DFT results

Within r2SCAN, PdInSb (space group P42/mmc) (remark: metallic, and in good metals electrons carry most of the heat) is found to have a bulk-to-shear modulus ratio of 3.80, a longitudinal wave velocity of 3.79 km/s, a v_t of 1.67 km/s, an average speed of sound of 1.89 km/s, a θ_D of 198 K and a minimum phonon thermal conductivity of 0.49 W/(m K).
Ge2AsTe6 (space group C2/c) was studied in r2SCAN+rVV10 (remark: metallic, and in good metals electrons carry most of the heat), where its bulk-to-shear modulus ratio equals 2.58, its longitudinal wave velocity equals 2.92 km/s, its v_t equals 1.48 km/s, its average speed of sound equals 1.65 km/s, its θ_D equals 161 K and its minimum phonon thermal conductivity equals 0.35 W/(m K).